Calculated properties

Task: estimate the transition-state theory on RPBE//r²SCAN+rVV10 result for the reaction Si2H6(g) → SiH3* + SiH3* (dissociative adsorption) at two bonded surface atoms (bare Si and bare Si) on otherwise hydrogen-terminated Si(110) surface (1.25 nm² cell) (remark: r2SCAN+rVV10 missed its lab check on barriers).
Answer: log10 of the rate of crossing the barrier in s⁻¹ (from the gas at 1 Torr, per free site, 400 °C) -3.3, log10 of the rate of crossing the barrier in s⁻¹ (from the gas at 1 Torr, per free site, 600 °C) -2.1, log10 of the rate of crossing the barrier in s⁻¹ (from the gas at 1 Torr, per free site, 800 °C) -1.3 and log10 of the rate of crossing the barrier in s⁻¹ (from the gas at 1 Torr, per free site, 1000 °C) -0.7

Task: estimate the transition-state theory on HSE06-D3(BJ)//r²SCAN+rVV10 with a ωB97M-V cluster correction result for the etch step (*NH)(*O)2SiF + H2O(g) → (*NH)(*O)SiF(OH) + *OH (H2O breaking the Si-O back bond; NH in place of one of the site's O neighbours) on SiO2(101) surface in the α-cristobalite phase with a silanol number of 4.9 OH/nm² (single silanols) (1.63 nm² cell) (remark: r2SCAN+rVV10 missed its lab check on barriers; a higher saddle may lie on the way).
Answer: log10 of the rate of crossing the barrier in s⁻¹ (from the gas at 1 Torr, per free site, 25 °C) -19.0, log10 of the rate of crossing the barrier in s⁻¹ (from the gas at 1 Torr, per free site, 250 °C) -10.2, log10 of the rate of crossing the barrier in s⁻¹ (from the gas at 1 Torr, per free site, 600 °C) -5.3, log10 of the rate constant of crossing the barrier in s⁻¹ (from the adsorbed state, 25 °C) -18.5, log10 of the rate constant of crossing the barrier in s⁻¹ (from the adsorbed state, 250 °C) -5.6 and log10 of the rate constant of crossing the barrier in s⁻¹ (from the adsorbed state, 600 °C) 1.3

Q: What does transition-state theory on HSE06-D3(BJ)//r²SCAN+rVV10 give for the reaction PH3(g) → PH2* + H* (dissociative adsorption; PH2 goes to the Si atom and H to the Ge atom) at the two atoms of one dimer (bare Si and bare Ge) on Si(001)-(2×1):H surface, apart from the reacting sites (2.36 nm² cell) (remark: r2SCAN+rVV10 missed its lab check on barriers)?
A: The log10 of the rate of crossing the barrier in s⁻¹ (from the gas at 1 Torr, per free site, 800 °C) is 4.5, the log10 of the rate of crossing the barrier in s⁻¹ (from the gas at 1 Torr, per free site, 1000 °C) is 4.2, the log10 of the rate constant of crossing the barrier in s⁻¹ (from the adsorbed state, 400 °C) is 7.1, the log10 of the rate constant of crossing the barrier in s⁻¹ (from the adsorbed state, 600 °C) is 8.3, the log10 of the rate constant of crossing the barrier in s⁻¹ (from the adsorbed state, 800 °C) is 9.1 and the log10 of the rate constant of crossing the barrier in s⁻¹ (from the adsorbed state, 1000 °C) is 9.6.